Computed values

CoNiSi4 (space group R-3m) ((0001) plane strained biaxially by -2%) was studied in SCAN, where its D(E) averaged from about 0.2 eV below to about 0.2 eV above EF equals 0.165 states/eV per atom.

beta-Sn (space group I41/amd) was studied in PBE+SOC, where its D(E) averaged from about 0.2 eV below to about 0.2 eV above EF equals 0.496 states/eV per atom and its mean magnitude of the group velocity on the Fermi surface equals 12.10 10⁵ m/s.

Within PBEsol, ZrNiGe2 (space group Pmn21) ((010) plane strained biaxially by -1%) is found to have a D(E) averaged from about 0.2 eV below to about 0.2 eV above EF of 0.382 states/eV per atom, an elastic strain energy of 2.247 meV/atom and a half-trace of the in-plane stress tensor (compression negative) of -2.160 GPa.

Within WC, MoVN2 (space group Pmm2) (lattice fixed to that of NbVN2) is found to have a D(E) averaged from about 0.2 eV below to about 0.2 eV above EF of 0.509 states/eV per atom and a mean magnitude of the group velocity on the Fermi surface of 3.574 10⁵ m/s.

Within r2SCAN, HfNiSi2 (space group Pmma) (under 12 GPa) is found to have a D(E) averaged from about 0.2 eV below to about 0.2 eV above EF of 0.393 states/eV per atom.

Ge3Sn (space group P21/m) (+1.6% biaxial strain in the (001) plane, other dimensions held) was studied in r2SCAN, where its D(E) averaged from about 0.2 eV below to about 0.2 eV above EF equals 0.084 states/eV per atom, its elastic strain energy equals 5.214 meV/atom and its half-trace of the in-plane stress tensor (compression negative) equals 2.191 GPa.

Within PBE, W2Mo (space group P-3m1) ((0001) plane strained biaxially by +1.5%) is found to have a D(E) averaged from about 0.2 eV below to about 0.2 eV above EF of 0.499 states/eV per atom, a mean magnitude of the group velocity on the Fermi surface of 7.560 10⁵ m/s, an elastic strain energy of 11.19 meV/atom and a half-trace of the in-plane stress tensor (compression negative) of 7.456 GPa.

Within r2SCAN, HfNbO4 (space group P-4m2) is found to have a D(E) averaged from about 0.2 eV below to about 0.2 eV above EF of 0.652 states/eV per atom.

MAX-phase V2CGe was studied in rSCAN, where its D(E) averaged from about 0.2 eV below to about 0.2 eV above EF equals 0.607 states/eV per atom.

beta-tin Si was studied in GFN1-xTB (tight binding), where its D(E) averaged from about 0.2 eV below to about 0.2 eV above EF equals 0.524 states/eV per atom and its mean magnitude of the group velocity on the Fermi surface equals 8.159 10⁵ m/s.

Within PBEsol, Nb2Cr2CN (space group P4mm) ((001) plane strained biaxially by -2.25%) is found to have a D(E) averaged from about 0.2 eV below to about 0.2 eV above EF of 0.348 states/eV per atom, an elastic strain energy of 25.92 meV/atom and a half-trace of the in-plane stress tensor (compression negative) of -17.58 GPa.

Within r2SCAN, In3GaP4 (space group Pmmm) (under 3 GPa) (remark: doubtful) is found to have a D(E) averaged from about 0.2 eV below to about 0.2 eV above EF of 0.347 states/eV per atom.

MgSiSb2 (space group R3m) was studied in SCAN, where its D(E) averaged from about 0.2 eV below to about 0.2 eV above EF equals 0.294 states/eV per atom and its mean magnitude of the group velocity on the Fermi surface equals 3.675 10⁵ m/s.

rock-salt ZrN (space group Fm-3m) was studied in BLYP, where its D(E) averaged from about 0.2 eV below to about 0.2 eV above EF equals 0.362 states/eV per atom and its mean magnitude of the group velocity on the Fermi surface equals 9.556 10⁵ m/s.

CaMg4Y (space group F-43m) was studied in PBE, where its D(E) averaged from about 0.2 eV below to about 0.2 eV above EF equals 0.696 states/eV per atom.

Mo (space group Im-3m) was studied in r2SCAN, where its D(E) averaged from about 0.2 eV below to about 0.2 eV above EF equals 0.560 states/eV per atom, its mean magnitude of the group velocity on the Fermi surface equals 8.275 10⁵ m/s, its GH equals 122.6 GPa, its Young's modulus (Voigt–Reuss–Hill average) equals 319.9 GPa, its elastic tensor component C11 equals 488.4 GPa and its elastic tensor component C12 equals 165.4 GPa. In experiments on it, the shear modulus is 117 GPa (297 K), the Young's modulus is 330 GPa (bcc, 293 K), the C11 is 460 GPa (bcc, single crystal, 298 K) and the C12 is 173 GPa (bcc).

H-phase Ti2AlN (+1% (10-10) biaxial strain, out-of-plane dimension fixed) was studied in PBE, where its D(E) averaged from about 0.2 eV below to about 0.2 eV above EF equals 0.478 states/eV per atom.

Within PBEsol, TiVO4 (space group I-4m2) (+3.6% uniaxial strain along [001]) is found to have a D(E) averaged from about 0.2 eV below to about 0.2 eV above EF of 0.553 states/eV per atom, a DOS spin polarization near EF of 97.31 % and a largest local spin magnetic moment μ_spin of 0.957 μB.

AgZr2 (space group I4/mmm) was studied in PBEsol, where its D(E) averaged from about 0.2 eV below to about 0.2 eV above EF equals 0.643 states/eV per atom and its mean magnitude of the group velocity on the Fermi surface equals 4.179 10⁵ m/s.

CeB6 (space group Pm-3m) was studied in r2SCAN (remark: doubtful), where its D(E) averaged from about 0.2 eV below to about 0.2 eV above EF equals 0.718 states/eV per atom and its DOS spin polarization near EF equals 77.03 %.

SnSi4CGe4 (space group Cm) ((001) plane strained biaxially by -0.8%) was studied in LDA, where its D(E) averaged from about 0.2 eV below to about 0.2 eV above EF equals 0.084 states/eV per atom.

Within r2SCAN+rVV10, B2 NiAl (space group Pm-3m) (at 3 GPa) is found to have a D(E) averaged from about 0.2 eV below to about 0.2 eV above EF of 0.395 states/eV per atom and a mean magnitude of the group velocity on the Fermi surface of 7.240 10⁵ m/s.

Within PW91, NbAsI (space group P-6m2) (lattice fixed to that of NbPI) is found to have a D(E) averaged from about 0.2 eV below to about 0.2 eV above EF of 1.218 states/eV per atom.

Fe4STe3 (space group I4mm) was studied in LDA, where its D(E) averaged from about 0.2 eV below to about 0.2 eV above EF equals 0.961 states/eV per atom, its DOS spin polarization near EF equals -14.18 % and its largest local spin magnetic moment μ_spin equals 1.700 μB.